{"compound": "orthorhombic TaNiB", "space_group": "Cmcm, No. 63", "method": "GGA-PBEsol", "computed band gap [eV]": 0.00}
{"compound": "orthorhombic Zr2TiPd2Si3", "space_group": "Cmc21, No. 36", "system": "on the lattice of Zr2TiCo2Si3", "method": "GGA-PBEsol", "N(E) within ~0.4 eV of EF [states/eV per atom]": 0.459}
{"compound": "InAl3Te4", "space_group": "P63mc", "method": "MACE-MPA-0+D3(BJ) (machine-learned potential)", "GH [GPa]": 12.72, "polycrystalline Young's modulus (Hill) [GPa]": 32.32, "C11 [GPa]": 59.14, "C12 [GPa]": 22.54, "C13 [GPa]": 12.09, "C33 [GPa]": 24.30}
{"compound": "tetragonal WSbBi", "space_group": "I4/mmm, No. 139", "system": "+0.8% uniaxial strain along [001]", "method": "r²SCAN+rVV10", "volume per atom [Å³ per atom]": 25.8}